Crystal  Symmetry  Theory  Result
radium protactinium sulfide RaPa2S6  P-31m  r2SCAN+rVV10 shifted to the HSE06 gap  no(589 nm) 2.63; RI at 589 nm (along c) 2.37
CuSeO3  Pbca  r2SCAN shifted to the HSE06 gap  RI at 589 nm (along a) 2.22; refractive index at 589 nm for light polarized along b 2.18; RI at 589 nm (along c) 1.86
KGeAs  P63mc  r2SCAN+rVV10 shifted to the HSE06 gap  no(589 nm) 4.00; RI at 589 nm (along c) 2.95
zirconium iron nickel antimonide Zr2FeNiSb2  R3m  r2SCAN shifted to the HSE06 gap  no(589 nm) 6.21; RI at 589 nm (along c) 6.08
zinc vanadium oxide ZnV3O8  P21/m  r2SCAN+U shifted to the HSE06 gap  index of refraction at 15° to the a-axis for a wavelength of 589 nm 2.23; refractive index at 589 nm for light polarized along b 2.29; refractive index n for 589 nm light polarised at 19° to the c axis 2.86
AuBrF2  C2/m  r2SCAN+rVV10 shifted to the HSE06 gap  index of refraction at 35° to the a-axis for a wavelength of 589 nm 1.66; refractive index n for 589 nm light polarised at 49° to the c axis 2.43; refractive index at 589 nm for light polarized along b 2.51
sodium bismuth plutonium sulfide Na3BiPu2S6  C2/m  r2SCAN shifted to the HSE06 gap  refractive index along c* at a wavelength of 589 nm 2.22; refractive index at 589 nm in a direction 29° from the b axis 2.44; index of refraction at 29° to the a-axis for a wavelength of 589 nm 2.46
Ca8AsP3Br4  R-3m  r2SCAN+rVV10 shifted to the HSE06 gap  no(589 nm) 2.58; RI at 589 nm (along c) 2.46
Re2PCl13  P21/m  r2SCAN+rVV10 shifted to the HSE06 gap  index of refraction at 38° to the a-axis for a wavelength of 589 nm 2.02; refractive index at 589 nm for light polarized along b 2.03; refractive index n for 589 nm light polarised at 29° to the c axis 2.28
Sr2BeHfS5  Cmc21  r2SCAN shifted to the HSE06 gap  RI at 589 nm (along a) 2.61; refractive index at 589 nm for light polarized along b 2.53; RI at 589 nm (along c) 2.42
NiP2Se6  C2  r2SCAN+rVV10 shifted to the HSE06 gap  index of refraction at 18° to the a-axis for a wavelength of 589 nm 1.92; refractive index at 589 nm for light polarized along b 2.30; refractive index n for 589 nm light polarised at 34° to the c axis 2.42
radium rhenium fluoride Ra2ReF8  C2/m  r2SCAN shifted to the HSE06 gap  refractive index at 589 nm for light polarized along b 1.51; refractive index along c* at a wavelength of 589 nm 1.53; RI at 589 nm (along a) 1.54
Sr3Sc2(SeO3)6  R-3c  r2SCAN shifted to the HSE06 gap  no(589 nm) 1.86; RI at 589 nm (along c) 1.75
MgZnW2N4  P-3m1  r2SCAN shifted to the HSE06 gap  no(589 nm) 3.74; RI at 589 nm (along c) 2.89
yttrium gallium fluoride YGaF6  C2/m  r2SCAN+rVV10 shifted to the HSE06 gap  refractive index at 589 nm for light polarized along b 1.46; refractive index n for 589 nm light polarised at 21° to the c axis 1.50; index of refraction at 32° to the a-axis for a wavelength of 589 nm 1.53
lithium yttrium bismuth selenide Li3YBi2Se6  C2/m  r2SCAN shifted to the HSE06 gap  refractive index at 589 nm nearly normal to the ab plane 3.31; index of refraction at 3° to the a-axis for a wavelength of 589 nm 3.55; refractive index at 589 nm for light polarized along b 3.56
ThGeI6  P-31m  r2SCAN+rVV10 shifted to the HSE06 gap  no(589 nm) 2.45; RI at 589 nm (along c) 2.64
thallium calcium bromide Tl2Ca3Br8  C2/m  r2SCAN+rVV10 shifted to the HSE06 gap  refractive index at 589 nm for light polarized along b 1.87; refractive index n for 589 nm light polarised at 7° to the c axis 1.87; refractive index nearly perpendicular to (100) at a wavelength of 589 nm 1.91
TlFe(CO3)2  R-3  r2SCAN+U shifted to the HSE06 gap  no(589 nm) 2.05; RI at 589 nm (along c) 1.83
melilite-type Y2Be2SiO7  -  r2SCAN shifted to the HSE06 gap  no(589 nm) 1.82; RI at 589 nm (along c) 1.79
lanthanum bismuth copper selenide La2BiCuSe5  Cmc21  r2SCAN shifted to the HSE06 gap + spin-orbit coupling  RI at 589 nm (along a) 4.18; refractive index at 589 nm for light polarized along b 3.92; RI at 589 nm (along c) 4.24
silver nickel fluoride Ag3NiF6  P21/c  r2SCAN+U shifted to the HSE06 gap  index of refraction at 49° to the a-axis for a wavelength of 589 nm 1.84; refractive index n for 589 nm light polarised at 19° to the c axis 1.62; refractive index at 589 nm for light polarized along b 2.47
gold gallium iodide AuGaI4  I-4  r2SCAN+rVV10 shifted to the HSE06 gap  no(589 nm) 2.41; RI at 589 nm (along c) 2.43
calcium indium phosphide Ca5In2P6  Pbam  r2SCAN shifted to the HSE06 gap  RI at 589 nm (along a) 3.32; refractive index at 589 nm for light polarized along b 3.98; RI at 589 nm (along c) 3.37